Relaxed structures from a DFT study of interstitial Ta in Al2O3 (R-3c)

They can include metastable forms and reference structures, such as a clean host or a free molecule. Learned potentials proposed many of the starting structures, and made any amorphous part.

A periodic cell (Al76O114Ta, charge -2, net moment 1 μB), relaxed in HSE06:
191
Lattice="4.7596 10.9917 -4.3321 7.1393 -9.6178 -4.3321 -11.8989 -1.374 -4.3321" pbc="T T T"
Al 0.031 0.002 -11.071
Al 2.397 1.385 -10.699
Al 0.005 -2.75 -10.569
Al -2.365 1.393 -10.475
O -3.108 -2.848 -9.763
O 4.041 1.246 -9.751
O 1.658 2.862 -9.751
O -0.933 4.154 -9.761
O -3.11 -5.318 -9.745
O -0.915 -4.114 -9.727
O 1.658 -2.873 -9.721
O -0.714 -1.272 -9.748
O 4.037 -1.292 -9.719
O -3.319 0.004 -9.74
O 1.465 0.008 -9.746
O 6.198 -0.018 -9.743
O -0.709 1.272 -9.715
O -3.137 2.876 -9.739
O -3.115 5.383 -9.746
O -3.275 -7.985 -9.573
O 8.682 1.343 -9.584
Al -4.76 -5.455 -8.879
Al -0.007 -5.498 -8.899
Al -2.376 -1.392 -8.948
Al 2.385 -1.369 -8.897
Al 7.147 -1.371 -8.911
Al -4.787 2.747 -8.925
Al 4.749 2.746 -8.93
Al 0.02 2.797 -8.859
Al -2.383 6.859 -8.893
Al 9.549 -0.018 -8.452
Al -4.744 -8.152 -8.438
Al -2.381 -4.12 -8.422
Al 2.385 -4.119 -8.408
Al -4.796 -0.036 -8.441
Al 0.037 0.011 -8.436
Al 4.753 0.01 -8.425
Al 2.387 4.112 -8.417
Al -2.403 4.161 -8.446
Al -4.733 8.217 -8.325
O -1.685 -0.173 -7.709
O 3.378 2.733 -7.66
O -1.489 2.808 -7.718
O -3.832 -9.618 -7.618
O 0.71 -6.752 -7.593
O -1.458 -5.484 -7.582
O 3.306 -5.501 -7.568
O -6.233 -5.445 -7.551
O -4.031 -4.213 -7.579
O 0.734 -4.23 -7.567
O 5.489 -4.169 -7.585
O -6.411 -2.646 -7.597
O -1.654 -2.646 -7.577
O 3.095 -2.629 -7.569
O 7.871 -2.616 -7.59
O -3.864 -1.423 -7.637
O 0.914 -1.366 -7.572
O 5.684 -1.356 -7.58
O 10.439 -1.39 -7.556
O -6.424 -0.12 -7.584
O 3.109 -0.109 -7.58
O 7.878 -0.112 -7.579
O -4.065 1.486 -7.649
O 0.742 1.495 -7.561
O 5.517 1.485 -7.599
O -6.223 2.743 -7.585
O -4.057 4.013 -7.593
O 5.503 4.023 -7.585
O 0.724 4.057 -7.65
O -6.408 5.583 -7.559
O -1.656 5.605 -7.571
O 3.114 5.599 -7.574
O -3.832 6.831 -7.551
O 0.924 6.862 -7.581
O -1.674 8.099 -7.569
O -6.401 -8.334 -7.485
O -1.629 -8.316 -7.521
O -4.043 -6.7 -7.519
O 10.23 1.472 -7.49
O 8.046 2.798 -7.506
O -6.391 8.081 -7.503
O -4.016 9.676 -7.522
Al -2.349 1.394 -7.148
Al 2.341 -6.854 -6.761
Al -7.172 1.368 -6.756
Al -2.38 -6.868 -6.726
Al -7.124 -6.835 -6.727
Al -4.785 -2.754 -6.747
Al -0.006 -2.736 -6.732
Al 4.748 -2.714 -6.741
Al 9.519 -2.729 -6.736
Al 2.423 1.41 -6.736
Al 7.138 1.372 -6.741
Al -4.762 5.476 -6.716
Al 0.012 5.456 -6.748
Al 4.762 5.5 -6.743
Al -2.412 9.589 -6.73
Al 2.31 -9.647 -6.251
Al -0.009 -5.483 -6.261
Al -7.179 -1.406 -6.278
Al -2.421 -1.405 -6.301
Al 7.136 -1.367 -6.268
Al -4.808 2.746 -6.274
Al 4.757 2.748 -6.273
Al -9.527 2.816 -6.251
Al 7.14 6.845 -6.267
Al 2.382 6.875 -6.254
Al -4.748 -5.493 -6.243
Al 4.842 -5.436 -6.223
Al 2.357 -1.334 -6.235
Al -2.373 6.85 -6.241
Al 0.116 2.642 -6.024
O -1.145 1.267 -5.829
O 1.907 2.881 -5.735
O -3.359 -0.001 -5.603
O -7.938 0.1 -5.453
O -3.183 2.697 -5.463
O 1.648 8.389 -5.45
O 1.642 -8.118 -5.418
O 3.904 -6.928 -5.437
O -0.906 -6.837 -5.408
O -3.088 -5.588 -5.419
O 1.673 -5.612 -5.425
O -5.492 -4.026 -5.401
O -0.724 -3.993 -5.424
O 4.02 -3.994 -5.415
O -8.044 -2.794 -5.411
O -3.323 -2.759 -5.416
O 1.444 -2.732 -5.413
O 6.213 -2.721 -5.414
O -5.56 -1.537 -5.432
O 4.022 -1.486 -5.423
O -0.783 -1.443 -5.393
O 1.654 0.122 -5.392
O 6.4 0.112 -5.426
O -5.736 1.356 -5.429
O 3.862 1.365 -5.431
O 6.395 2.628 -5.422
O -7.87 2.652 -5.429
O -5.501 4.231 -5.408
O -0.718 4.21 -5.414
O 4.095 4.265 -5.418
O -3.3 5.482 -5.397
O 1.462 5.534 -5.408
O 6.229 5.492 -5.428
O -0.723 6.753 -5.415
O 4.037 6.756 -5.413
O 6.429 8.256 -5.391
O 6.37 -5.521 -5.291
O 3.883 9.564 -5.285
O 6.421 -8.125 -5.211
O -10.248 -1.737 -5.243
Al -9.724 -0.014 -4.968
Al -2.527 1.231 -4.694
Al -2.374 -4.131 -4.576
Al 2.376 -4.111 -4.575
Al -4.889 -0.073 -4.578
Al 4.733 0.002 -4.582
Al 2.434 4.149 -4.611
Al -0.205 0.173 -4.512
Al -2.377 4.115 -4.546
Al 4.795 8.211 -4.535
Al 4.769 -8.219 -4.279
O 0.472 1.894 -4.346
Al 2.36 -6.869 -4.089
Al -4.798 -2.802 -4.096
Al 0.016 -2.704 -4.098
Al 4.752 -2.74 -4.095
Al -7.226 1.361 -4.094
Al 0.008 5.512 -4.093
Al 4.768 5.5 -4.096
Al 2.283 1.334 -3.998
O 3.125 -5.392 -3.269
O 0.924 -4.128 -3.271
O -1.636 -2.907 -3.273
O 3.106 -2.881 -3.251
O -4.169 -1.323 -3.251
O 3.327 -0.068 -3.253
O -6.289 -0.021 -3.263
O -4.155 1.222 -3.261
O 3.118 2.895 -3.297
O 0.75 -1.274 -3.214
O -1.568 3.036 -3.174
O 0.972 4.187 -3.248
O 3.131 5.415 -3.247
Al 0.173 2.61 -2.729
Al -2.402 -1.412 -2.596
Al 2.383 -1.434 -2.352
Ta -2.142 1.108 -2.412
O 1.356 1.253 -2.391
Al 0.059 -0.105 -1.861

A periodic cell (Al76O114Ta, charge -1, net moment 2 μB), relaxed in HSE06:
191
Lattice="4.7596 10.9917 -4.3321 7.1393 -9.6178 -4.3321 -11.8989 -1.374 -4.3321" pbc="T T T"
Al 0.073 0.05 -10.97
O -1.801 -2.136 -10.756
Al -2.381 -3.878 -10.62
Al -2.346 1.385 -10.59
Al 2.421 1.405 -10.595
Al 0.002 -2.682 -10.534
O 6.181 0.021 -9.752
O 4.05 1.286 -9.752
O -3.092 -5.394 -9.701
O 1.665 -2.847 -9.716
O 4.023 -1.251 -9.746
O -3.274 -0.008 -9.75
O 1.568 0.086 -9.72
O -0.704 1.323 -9.73
O -3.087 2.854 -9.745
O 1.658 2.878 -9.746
O -0.931 4.137 -9.738
O -3.117 5.382 -9.746
O -0.895 -4.103 -9.597
O -0.43 -1.113 -9.519
O -3.413 -2.968 -9.437
Al -2.262 -1.42 -9.078
Al -4.772 -5.504 -8.897
Al 0.01 -5.507 -8.883
Al 7.061 -1.35 -8.931
Al 2.378 -1.346 -8.889
Al -4.721 2.706 -8.903
Al 0 2.778 -8.901
Al 4.778 2.756 -8.909
Al -2.399 6.874 -8.905
Al -4.766 -8.25 -8.425
Al 2.374 -4.112 -8.414
Al -4.731 -0.029 -8.412
Al 4.737 0.023 -8.424
Al -2.394 4.12 -8.426
Al 2.383 4.107 -8.437
Al -4.778 8.254 -8.415
Al 0.04 0.058 -8.303
Al -2.423 -4.14 -8.216
Al 9.647 -0.106 -8.013
O 0.86 6.8 -7.719
O -3.814 -9.597 -7.575
O -6.41 -8.341 -7.584
O -1.641 -8.345 -7.583
O -4.045 -6.77 -7.581
O 0.726 -6.763 -7.578
O -6.237 -5.505 -7.581
O 3.287 -5.505 -7.58
O 5.444 -4.253 -7.583
O 0.743 -4.24 -7.555
O -6.418 -2.643 -7.584
O -1.639 -2.617 -7.579
O 3.105 -2.637 -7.571
O 7.681 -2.637 -7.626
O 5.61 -1.356 -7.572
O -6.408 -0.119 -7.576
O -1.64 -0.079 -7.552
O 3.12 -0.098 -7.561
O 7.805 -0.122 -7.562
O -4.015 1.481 -7.588
O 5.492 1.493 -7.581
O 10.31 1.54 -7.551
O -6.181 2.715 -7.583
O 3.307 2.744 -7.591
O 8.079 2.737 -7.579
O -1.455 2.762 -7.576
O -4.025 4.004 -7.567
O 0.722 4.016 -7.589
O 5.514 3.997 -7.603
O -1.687 5.604 -7.592
O 3.114 5.604 -7.641
O -3.848 6.881 -7.574
O -1.66 8.136 -7.579
O -4.021 9.74 -7.593
O -1.459 -5.515 -7.532
O -4.072 -4.285 -7.484
O -3.856 -1.346 -7.528
O 0.977 -1.345 -7.502
O 0.753 1.527 -7.55
O -6.387 5.608 -7.524
O -6.433 8.161 -7.549
Al -0.065 5.476 -6.757
Al 4.78 5.456 -6.757
Al -7.149 -6.874 -6.744
Al -2.397 -6.886 -6.738
Al 2.382 -6.881 -6.738
Al 4.729 -2.763 -6.736
Al -4.779 -2.727 -6.743
Al 0.022 -2.733 -6.736
Al -7.139 1.363 -6.745
Al -2.378 1.384 -6.736
Al 2.402 1.381 -6.724
Al 7.147 1.376 -6.733
Al -4.763 5.499 -6.719
Al -2.38 9.626 -6.742
Al 2.279 6.885 -6.621
Al 2.393 -9.623 -6.262
Al 0.018 -5.512 -6.251
Al 4.748 -5.508 -6.252
Al -7.149 -1.373 -6.251
Al -2.392 -1.334 -6.312
Al -4.762 2.745 -6.258
Al 0 2.749 -6.251
Al 4.786 2.72 -6.271
Al -9.512 2.771 -6.28
Al -2.412 6.879 -6.261
Al -4.796 -5.495 -6.243
Al 2.384 -1.372 -6.233
Al 7.04 -1.374 -6.239
Al 7.133 6.865 -6.247
O 1.427 8.295 -5.662
O -3.313 -2.737 -5.456
O 4.062 4.187 -5.48
O 1.408 5.404 -5.458
O 4.238 6.684 -5.475
O 4.02 -9.728 -5.43
O 1.661 -8.135 -5.423
O 6.42 -8.112 -5.422
O -0.914 -6.874 -5.41
O 3.844 -6.884 -5.414
O -3.113 -5.625 -5.444
O 1.657 -5.622 -5.414
O 6.407 -5.599 -5.423
O -5.524 -3.997 -5.418
O -0.72 -4.013 -5.448
O 4.006 -4.026 -5.414
O 1.46 -2.76 -5.404
O 6.16 -2.782 -5.417
O -8.067 -2.745 -5.413
O -10.238 -1.471 -5.422
O -5.507 -1.482 -5.408
O -0.731 -1.488 -5.431
O 4.018 -1.491 -5.394
O -7.867 0.116 -5.412
O -3.11 0.131 -5.417
O 1.655 0.12 -5.403
O 6.384 0.124 -5.404
O -10.436 1.388 -5.421
O -5.683 1.372 -5.417
O -0.917 1.387 -5.419
O 3.842 1.366 -5.416
O -7.865 2.641 -5.418
O -3.117 2.635 -5.416
O 1.653 2.617 -5.417
O 6.434 2.617 -5.42
O -5.488 4.225 -5.397
O -0.77 4.215 -5.419
O 6.292 5.443 -5.416
O -3.316 5.495 -5.412
O -0.774 6.73 -5.447
O 6.416 8.37 -5.41
Al -2.384 -4.115 -4.738
Al 4.769 -8.296 -4.583
Al 2.372 -4.137 -4.564
Al -9.521 0.01 -4.577
Al -4.752 0.003 -4.573
Al -0.018 -0.005 -4.586
Al 4.756 0.001 -4.557
Al 2.439 4.033 -4.597
Al -2.419 4.109 -4.568
Al 4.709 8.333 -4.646
Ta 2.476 6.968 -4.292
Al 2.409 -6.886 -4.099
Al 4.742 -2.757 -4.089
Al -4.784 -2.727 -4.11
Al 0.009 -2.738 -4.1
Al 2.374 1.337 -4.084
Al -7.133 1.37 -4.1
Al -2.383 1.371 -4.096
Al -0.074 5.444 -4.102
Al 4.887 5.493 -4.089
O 3.11 -5.393 -3.253
O 0.927 -4.136 -3.265
O -1.674 -2.852 -3.327
O 0.763 -1.252 -3.299
O -4.036 -1.243 -3.282
O -6.22 0.007 -3.252
O -1.458 0.02 -3.288
O -4.036 1.273 -3.26
O 0.727 1.276 -3.253
O 0.924 4.127 -3.251
O 3.219 5.193 -3.346
O 3.105 -2.871 -3.238
O 3.306 -0.014 -3.243
O 3.108 2.79 -3.248
O -1.657 2.861 -3.25
Al 2.377 -1.382 -2.401
Al 0 2.763 -2.402
Al -2.375 -1.335 -2.331
Al 0.025 0.046 -1.971
O -0.845 -1.312 -1.254

A periodic cell (Al76O114Ta, net moment 1 μB), relaxed in HSE06:
191
Lattice="4.7596 10.9917 -4.3321 7.1393 -9.6178 -4.3321 -11.8989 -1.374 -4.3321" pbc="T T T"
Al -0.001 0.004 -11.064
Al -0.012 -2.734 -10.584
Al -2.371 1.388 -10.603
Al 2.38 1.368 -10.591
O -0.931 -4.113 -9.754
O 1.649 -2.835 -9.753
O -3.311 0.004 -9.79
O 4.027 1.248 -9.753
O -3.113 2.881 -9.77
O -3.103 5.391 -9.758
O -3.132 -5.365 -9.747
O -3.119 -2.849 -9.738
O -0.743 -1.259 -9.74
O 4.031 -1.271 -9.741
O 1.45 0 -9.748
O 6.214 -0.018 -9.714
O -0.738 1.257 -9.747
O 1.649 2.838 -9.741
O -0.924 4.083 -9.747
Al -4.783 2.862 -8.952
Al -4.771 -5.499 -8.9
Al -0.009 -5.488 -8.922
Al -2.398 -1.38 -8.865
Al 2.374 -1.369 -8.902
Al 7.151 -1.402 -8.896
Al 0 2.724 -8.901
Al 4.741 2.749 -8.928
Al -2.367 6.856 -8.896
Al -4.871 0.166 -8.83
Al -4.764 -8.244 -8.428
Al -2.373 -4.129 -8.412
Al 2.389 -4.118 -8.434
Al -0.01 -0.02 -8.424
Al 4.743 -0.019 -8.424
Al 9.544 -0.003 -8.41
Al -2.37 4.123 -8.43
Al 2.369 4.101 -8.43
Al -4.755 8.256 -8.423
O -6.533 0.255 -7.978
O -4.051 1.637 -7.651
O -3.843 -9.619 -7.582
O -6.412 -8.353 -7.588
O -1.655 -8.355 -7.573
O -4.029 -6.787 -7.575
O 0.731 -6.771 -7.6
O -6.218 -5.507 -7.593
O -1.449 -5.5 -7.578
O 3.301 -5.513 -7.602
O -4.016 -4.307 -7.567
O 0.753 -4.252 -7.588
O 5.477 -4.241 -7.578
O -1.564 -2.686 -7.577
O -6.39 -2.634 -7.583
O 3.114 -2.637 -7.583
O 7.86 -2.631 -7.572
O 0.933 -1.377 -7.58
O 5.682 -1.38 -7.581
O 10.443 -1.363 -7.569
O -1.665 -0.129 -7.588
O 3.1 -0.117 -7.592
O 7.876 -0.117 -7.61
O 0.716 1.468 -7.58
O 5.472 1.493 -7.636
O 10.253 1.492 -7.577
O -1.465 2.736 -7.582
O 3.291 2.744 -7.602
O 8.082 2.761 -7.645
O -6.236 2.863 -7.65
O 0.723 3.986 -7.577
O 5.466 4.033 -7.633
O -4.03 4.089 -7.601
O -6.419 5.646 -7.593
O -1.649 5.586 -7.564
O 3.123 5.584 -7.58
O -3.83 6.887 -7.581
O -6.41 8.148 -7.581
O -4.03 9.727 -7.573
O -3.707 -1.621 -7.473
O 0.954 6.796 -7.526
O -1.631 8.089 -7.537
Al 7.137 1.389 -6.93
Al 2.38 -6.878 -6.755
Al -2.375 1.361 -6.757
Al -7.212 1.49 -6.807
Al 4.777 5.508 -6.76
Al -7.145 -6.862 -6.748
Al -2.366 -6.881 -6.742
Al -4.768 -2.894 -6.691
Al 0.059 -2.778 -6.739
Al 4.758 -2.746 -6.734
Al 9.513 -2.735 -6.73
Al 2.369 1.368 -6.748
Al -0.004 5.452 -6.713
Al -4.771 5.552 -6.748
Al -2.391 9.592 -6.726
Ta -4.877 -0.068 -6.534
Al -4.74 -5.575 -6.252
Al 0.011 -5.513 -6.274
Al 4.755 -5.491 -6.265
Al 2.396 -1.366 -6.255
Al 7.131 -1.37 -6.254
Al -0.007 2.731 -6.256
Al -9.578 2.775 -6.259
Al 4.721 2.772 -6.293
Al -4.775 2.867 -6.301
Al 7.151 6.913 -6.278
Al -2.312 -1.52 -6.219
Al 2.383 6.848 -6.237
Al -2.372 6.856 -6.248
Al 2.394 -9.634 -6.107
Al -7.085 -1.332 -6.104
O 6.453 2.78 -5.634
O 6.381 0.15 -5.502
O 3.792 1.377 -5.488
O -5.824 1.615 -5.517
O 6.209 5.56 -5.462
O 4.055 -9.738 -5.382
O 1.65 -8.132 -5.411
O 6.41 -8.135 -5.421
O -0.919 -6.883 -5.436
O 3.838 -6.87 -5.436
O -3.089 -5.652 -5.403
O 1.665 -5.612 -5.435
O 6.395 -5.608 -5.415
O -5.468 -4.147 -5.387
O -0.681 -4.039 -5.403
O 4.034 -4.003 -5.424
O 1.488 -2.751 -5.423
O -8.041 -2.736 -5.391
O 6.217 -2.741 -5.413
O -10.24 -1.474 -5.415
O -0.678 -1.518 -5.401
O 4.038 -1.467 -5.41
O 1.647 0.108 -5.415
O -7.946 0.171 -5.393
O -10.476 1.386 -5.414
O -0.927 1.358 -5.416
O -3.128 2.599 -5.425
O 1.632 2.638 -5.421
O -7.955 2.699 -5.43
O -0.74 4.215 -5.412
O -5.497 4.3 -5.432
O 4.019 4.25 -5.436
O -3.301 5.494 -5.411
O 1.448 5.48 -5.401
O -0.727 6.739 -5.397
O 4.033 6.775 -5.416
O 1.675 8.335 -5.387
O 6.426 8.381 -5.416
O 3.854 9.622 -5.406
O -3.227 -2.864 -5.339
O -5.401 -1.786 -5.258
O -3.011 -0.02 -5.342
Al 4.775 -8.229 -4.581
Al -2.312 -4.189 -4.552
Al 2.393 -4.119 -4.586
Al -9.551 0.022 -4.563
Al 0.011 -0.01 -4.569
Al -2.388 4.101 -4.577
Al 2.366 4.124 -4.576
Al 4.78 8.261 -4.569
Al 4.747 0.047 -4.541
Al -4.728 -0.154 -4.232
Al 2.373 -6.844 -4.112
Al 0.025 -2.746 -4.087
Al 4.769 -2.727 -4.091
Al -2.366 1.348 -4.094
Al -7.162 1.384 -4.148
Al 2.376 1.387 -4.104
Al -0.014 5.494 -4.077
Al 4.72 5.553 -4.115
Al -4.697 -2.886 -4.023
O 3.113 -5.373 -3.269
O 0.942 -4.108 -3.263
O 0.726 1.264 -3.253
O -1.66 2.845 -3.258
O 3.039 2.903 -3.264
O 3.078 5.413 -3.267
O -1.617 -2.884 -3.223
O 3.121 -2.839 -3.248
O 0.754 -1.256 -3.245
O -6.23 -0.012 -3.216
O -1.444 -0.018 -3.232
O 3.334 0.047 -3.241
O -4.015 1.217 -3.21
O 0.887 4.132 -3.24
O -4.011 -1.354 -3.115
Al -2.33 -1.408 -2.372
Al 2.417 -1.335 -2.41
Al -0.013 2.745 -2.408
Al 0.018 0.003 -1.928

A periodic cell (Al76O114Ta, charge +1, net moment 2 μB), relaxed in HSE06:
191
Lattice="4.7596 10.9917 -4.3321 7.1393 -9.6178 -4.3321 -11.8989 -1.374 -4.3321" pbc="T T T"
Al 0.012 0.014 -11.069
Al -2.38 -4.122 -10.695
Al 0.045 -2.718 -10.59
Al -2.371 1.377 -10.593
Al 2.379 1.373 -10.588
O 4.023 -1.254 -9.751
O -3.099 5.381 -9.751
O -3.097 -5.419 -9.688
O -0.897 -4.095 -9.688
O -3.145 -2.852 -9.688
O 1.661 -2.854 -9.736
O -0.723 -1.258 -9.741
O -3.297 0.001 -9.75
O 1.459 0.005 -9.743
O 6.181 0.035 -9.748
O -0.724 1.263 -9.748
O 4.017 1.276 -9.741
O -3.088 2.854 -9.75
O 1.647 2.86 -9.748
O -0.922 4.121 -9.747
Al -4.784 -5.505 -8.894
Al 0.02 -5.513 -8.894
Al 2.38 -1.369 -8.901
Al -2.375 -1.348 -8.894
Al 7.024 -1.344 -8.905
Al -4.717 2.714 -8.908
Al -0.007 2.744 -8.905
Al 4.763 2.756 -8.907
Al -2.375 6.863 -8.907
Al -4.751 -8.243 -8.421
Al 2.375 -4.115 -8.421
Al -4.763 -0.008 -8.421
Al 0.007 0.004 -8.424
Al 4.717 0.034 -8.421
Al 9.487 0.115 -8.423
Al -2.38 4.117 -8.427
Al 2.375 4.096 -8.435
Al -4.709 8.263 -8.421
Al -2.38 -4.122 -8.245
O -3.83 -9.611 -7.577
O -1.65 -8.356 -7.582
O -6.405 -8.337 -7.588
O -4.037 -6.757 -7.579
O 0.727 -6.762 -7.581
O -6.219 -5.492 -7.581
O -1.451 -5.507 -7.553
O 3.284 -5.501 -7.588
O -4.044 -4.233 -7.553
O 0.731 -4.239 -7.579
O 5.44 -4.247 -7.581
O -6.412 -2.637 -7.582
O -1.644 -2.625 -7.553
O 3.099 -2.633 -7.577
O 7.66 -2.647 -7.59
O -3.833 -1.369 -7.579
O 0.922 -1.373 -7.582
O 5.619 -1.334 -7.577
O 10.536 -1.188 -7.59
O -6.409 -0.121 -7.577
O -1.647 -0.112 -7.581
O 3.088 -0.106 -7.579
O 7.85 -0.102 -7.552
O -4.017 1.472 -7.588
O 0.724 1.485 -7.581
O 5.483 1.496 -7.58
O 10.26 1.534 -7.581
O -6.181 2.713 -7.581
O -1.459 2.743 -7.586
O 3.297 2.747 -7.579
O 8.065 2.759 -7.578
O -4.023 4.002 -7.578
O 0.723 4.006 -7.588
O 5.498 4.004 -7.592
O -6.393 5.619 -7.552
O -1.661 5.602 -7.593
O 3.145 5.6 -7.641
O 0.897 6.842 -7.641
O -3.825 6.869 -7.58
O -1.65 8.137 -7.579
O -6.345 8.167 -7.577
O -4.016 9.744 -7.579
Al -7.14 -6.87 -6.741
Al -2.386 -6.894 -6.741
Al 2.38 -6.871 -6.741
Al -4.777 -2.73 -6.741
Al 0.024 -2.741 -6.741
Al 4.741 -2.745 -6.737
Al -7.133 1.356 -6.737
Al -2.379 1.375 -6.741
Al 2.371 1.371 -6.736
Al 7.136 1.391 -6.732
Al -4.743 5.49 -6.732
Al -0.045 5.466 -6.739
Al 4.808 5.472 -6.739
Al -2.378 9.627 -6.736
Al 2.38 6.87 -6.634
Al 2.373 -9.6 -6.259
Al -4.784 -5.502 -6.255
Al 0.018 -5.513 -6.255
Al 4.752 -5.49 -6.261
Al -7.14 -1.373 -6.255
Al 2.381 -1.374 -6.255
Al -2.373 -1.35 -6.255
Al 7.091 -1.35 -6.258
Al -9.516 2.694 -6.258
Al -4.761 2.738 -6.261
Al -0.012 2.733 -6.259
Al 4.763 2.731 -6.265
Al -2.396 6.875 -6.265
Al 7.158 6.867 -6.259
O 4.034 -9.655 -5.42
O 1.649 -8.122 -5.419
O 6.417 -8.122 -5.417
O -0.926 -6.874 -5.417
O 3.832 -6.85 -5.417
O -3.115 -5.619 -5.443
O 1.652 -5.607 -5.415
O 6.407 -5.604 -5.418
O -5.49 -4.004 -5.417
O -0.716 -4.01 -5.443
O 4.028 -4.007 -5.416
O 1.459 -2.751 -5.416
O -8.043 -2.743 -5.409
O -3.308 -2.737 -5.443
O 6.21 -2.745 -5.409
O -10.236 -1.483 -5.418
O -5.486 -1.482 -5.416
O -0.723 -1.487 -5.417
O 4.026 -1.487 -5.411
O -7.864 0.108 -5.411
O -3.11 0.112 -5.415
O 1.646 0.093 -5.409
O 6.401 0.118 -5.404
O -10.442 1.363 -5.404
O -5.683 1.369 -5.416
O -0.93 1.368 -5.419
O 3.834 1.363 -5.418
O -7.867 2.629 -5.409
O -3.123 2.621 -5.417
O 1.639 2.588 -5.415
O 6.416 2.625 -5.417
O -5.49 4.228 -5.418
O -0.795 4.199 -5.42
O 4.049 4.224 -5.444
O 1.363 5.31 -5.407
O -3.314 5.497 -5.417
O 6.28 5.456 -5.42
O -0.746 6.747 -5.444
O 4.239 6.769 -5.407
O 6.458 8.369 -5.415
O 1.537 8.531 -5.407
O 3.836 9.638 -5.444
Al -2.38 -4.122 -4.752
Al 4.768 -8.19 -4.576
Al 2.387 -4.126 -4.572
Al -9.515 -0.003 -4.569
Al -4.76 0.008 -4.573
Al -0.008 -0.001 -4.575
Al 4.755 -0.002 -4.569
Al 2.412 4.007 -4.573
Al -2.43 4.102 -4.576
Al 4.843 8.329 -4.573
Ta 2.38 6.87 -4.332
Al 2.384 -6.868 -4.095
Al -4.78 -2.731 -4.103
Al 0.025 -2.739 -4.103
Al 4.753 -2.744 -4.092
Al 2.371 1.321 -4.089
Al -7.139 1.366 -4.092
Al -2.384 1.377 -4.095
Al -0.084 5.411 -4.091
Al 4.875 5.466 -4.091
O 3.113 -5.383 -3.254
O 0.929 -4.125 -3.256
O -1.662 -2.824 -3.309
O -4.032 -1.255 -3.256
O -1.457 0.011 -3.26
O -4.034 1.266 -3.254
O 3.222 5.209 -3.257
O 3.112 -2.863 -3.248
O 0.733 -1.266 -3.247
O -6.216 0.004 -3.248
O 3.308 -0.02 -3.247
O 0.722 1.252 -3.248
O 3.105 2.785 -3.245
O -1.663 2.857 -3.246
O 0.923 4.101 -3.22
Al 2.387 -1.38 -2.403
Al -2.383 -1.32 -2.407
Al -0.013 2.736 -2.4
Al 0.013 0.012 -1.933
